compound  space group  system  theory  remark  result
Cd3F2Br2Cl2  Fmmm  -  DFT-PBE  -  largest F–ligand distance in the first coordination shell 2.155 Å
chromium(II) fluoride (CrF2)  P2_1/c  +0.75% uniaxial strain along [100]  DFT-r2SCAN  -  largest F–ligand distance in the first coordination shell 1.997 Å; mean ε_trans -0.273 %
Sr2CaF6  Immm  +1.2% biaxial strain in the (001) plane  DFT-PBEsol  -  largest F–ligand distance in the first coordination shell 3.031 Å; perpendicular strain ε⊥ along the (001) normal -1.009 %
vanadium oxytrifluoride (VOF3)  Pnc2  +1.5% biaxial strain in the (100) plane  PBE+D3(BJ)  -  largest F–ligand distance in the first coordination shell 1.912 Å; perpendicular strain ε⊥ along the (100) normal -0.230 %
K2TeOF4  Cmcm  at 10 GPa  DFT-r2SCAN  -  largest F–ligand distance in the first coordination shell 2.039 Å; volume change -19.51 %
Cd2ZnF6  Immm  -  rev-vdW-DF2  -  largest F–ligand distance in the first coordination shell 2.845 Å
LiCoF4  P21/c  -1% uniaxial strain along [010]  DFT-PBE  -  largest F–ligand distance in the first coordination shell 2.036 Å; mean ε_trans 0.337 %
ordered Cd0.5Zn0.5HF  Cmmm  at 5 GPa  DFT-PBEsol  -  largest F–ligand distance in the first coordination shell 1.929 Å; volume change -6.029 %
germanium difluoride (GeF2)  P2_12_12_1  -1.5% biaxial strain in the (100) plane  rev-vdW-DF2  -  largest F–ligand distance in the first coordination shell 1.921 Å; perpendicular strain ε⊥ along the (100) normal 2.956 %
ordered Na0.5Li0.5FeF3  Amm2  -0.5% uniaxial strain along [100]  DFT-PBEsol  -  largest F–ligand distance in the first coordination shell 2.269 Å; mean ε_trans 0.161 %
MnCoF4  Cmmm  +0.8% uniaxial strain along [100]  DFT-PBEsol  -  largest F–ligand distance in the first coordination shell 2.106 Å; mean ε_trans -0.190 %
SbAsF6  Pm  +3.6% shear strain between [100] and [010]  PBE+D3(BJ)  doubtful  largest F–ligand distance in the first coordination shell 2.007 Å